Simulation summary

Crystal & Space group & Case & Theory & Remark & Result \\
\hline
Ta2WN3 & P-6m2 & neutral N vacancy (VN) (next to 3 Ta and 3 W), supercell size: 24 atoms & GGA-PBEsol & - & DOS within ~0.4 eV of EF 0.256 states/eV per atom \\
Co3BSn & Pm-3m & - & GGA-PBEsol & - & atomic volume 11.1 A^3/atom \\
(11-20)-oriented BaCeN2 surface & P63/mmc & 7.3 Å thick layer & HISS & - & ionization energy 2.47 eV \\
Pt2Ge & P31m & Sb substituting for Pt (10-fold site), 1 in 18 & r2SCAN+SOC & doubtful: it includes the strain energy of another functional's geometry & energy of substitution 0.87 eV \\